Calculated properties

[N12-SX] CoTeBr in C2/m, two-dimensional (2D) nanosheet, 2 layers thick: valence band maximum below the vacuum level = 5.6 eV
[WC] NaCaClBr2 in Cmcm, (100) slab, 6.2-Å-thick slab: valence band maximum below the vacuum level = 5.6 eV
[DFT-LDA] chalcopyrite AgInSe2, (110) slab, 8.6-Å-thick slab: valence band maximum below the vacuum level = 5.9 eV
[HSE06 hybrid DFT] rutile-type CaCl2, (101) slab, 6.9-Å-thick slab: valence band maximum below the vacuum level = 8.3 eV